First-principles data

## PuCu₂Si₂(101) (I4/mmm, #139), Pu-terminated, with Cu beneath
DFT (r2SCAN) results
work function: 2.08 eV

## Ba3NiAu (C2/m), (001) surface, ending in Au over Ba
r2SCAN+rVV10 results
work function: 2.59 eV

## ScHfCoIr(111) (F-43m, #216), terminated by half a layer of Co, with Hf beneath
DFT (r2SCAN) results
work function: 3.41 eV

## LaAg₂Si₂(101) (I4/mmm, #139), La-terminated, with Ag beneath
DFT (r2SCAN) results
work function: 2.00 eV

## TiCrAs(10-10) (P-62m, #189), Ti-terminated, with As beneath
DFT (r2SCAN) results
work function: 3.82 eV

## L12 TaIr₃(111) (Pm-3m, #221), TaIr₃-terminated, with TaIr₃ beneath
DFT (r2SCAN) results
work function: 5.34 eV

## BaPd₂SbP(101) (I4/mmm, #139), Ba-terminated, with P beneath
DFT (r2SCAN) results
work function: 2.94 eV

## NaVSe₂(10-14) (R-3m, #166), Se-terminated, with NaV beneath
DFT (r2SCAN) results
work function: 4.44 eV

## D023 ZrAl3 (I4/mmm), (114) surface, ending in ZrAl3 over ZrAl3
DFT (r2SCAN) results
work function: 4.26 eV
expt.: ZrAl3 (phase not stated): work function = 3.31 eV (1400 K, approximate)

## L12 ZrPt₃(110) (Pm-3m, #221), terminated by half a layer of ZrPt, with 2 Pt beneath
DFT (r2SCAN) results
work function: 4.40 eV

## SrPd₂P₂(101) (I4/mmm, #139), terminated by half a layer of Sr, with Pd beneath
DFT (r2SCAN) results
work function: 2.16 eV

## Zr₆C₃N₂(10-1) (C2/m, #12), Zr-terminated, with Zr₄C₃N₂ beneath
DFT (r2SCAN) results
work function: 3.06 eV

## CuTiSn₂S₅(021) (Cmc2₁, #36), S-terminated, with Sn beneath
r2SCAN+rVV10 results
work function: 4.55 eV

## CaGa₄(100) (C2/m, #12), Ga-terminated, with CaGa₂ beneath
DFT (r2SCAN) results
work function: 3.93 eV

## V₄MoFe(100) (P4/mmm, #123), V₂Mo-terminated, with V₂Fe beneath
DFT (r2SCAN) results
work function: 3.70 eV

## Ca3Zn2Al4 (C2/m), (20-1) surface, ending in half a plane of Ca over Zn
DFT (r2SCAN) results
work function: 2.87 eV